DFT results

Crystal	Space group	Theory	Result
Rb2PdTe3O12	No. 166	r2SCAN shifted to the HSE06 gap	ordinary index no at 589 nm (E ⊥ c) 2.10; index of refraction along c at a wavelength of 589 nm 2.15
Y6Ir5Pd	No. 71	r²SCAN	ε2^inter(3 eV) 8.3; ε2^inter(5 eV) 13